First-principles data

Formula	Space group	Case	Method	Remark	Result
monoclinic HfO2	P21/c	S on O's site next to Zr on Hf's site, charge +1, spin 1/2, on the O site with 3 Hf at a mean 2.08 Å, about C1 symmetry, nucleus: O with 3 Hf at 2.08 to 2.14 Å, 2.58 Å from the atom with the most spin	r2SCAN on HSE06 geometries	this charge is never the stable one; in a test radical the isotropic part was over 25% off the all-electron value	isotropic hyperfine interaction with the oxygen-17 nucleus -7.00 MHz; ¹⁷O anisotropic HFCC A_aniso (A∥ = A_iso + 2A_aniso) -5.20 MHz
monoclinic ZrO₂	-	Cl-Y pair (Cl(O)–Y(Zr)), charge +1, spin 1/2, on the O site with 3 Zr at a mean 2.09 Å, about C1 symmetry, nucleus: O with 3 Zr at 2.04 to 2.18 Å, 2.65 Å from the atom with the most spin	r2SCAN on HSE06 geometries	this charge is never the stable one; in a test radical the isotropic part was over 25% off the all-electron value	isotropic hyperfine interaction with the oxygen-17 nucleus -11.5 MHz; ¹⁷O anisotropic HFCC A_aniso (A∥ = A_iso + 2A_aniso) -10.6 MHz
α-Al₂O₃	-	Ge-La pair (Ge(Al)–La(Al)), charge 0, spin 1/2, about C1 symmetry, nucleus: O with 3 Al at 1.87 to 2.00 Å and 1 Ge at 2.15 Å, 2.15 Å from the atom with the most spin	PBEsol on HSE06 geometries	this charge is never the stable one	isotropic hyperfine interaction with the oxygen-17 nucleus -42.9 MHz; ¹⁷O anisotropic HFCC A_aniso (A∥ = A_iso + 2A_aniso) -9.01 MHz; CQ(¹⁷O) 2.09 MHz; N↑ − N↓ in the atom's Voronoi cell 0.058 electrons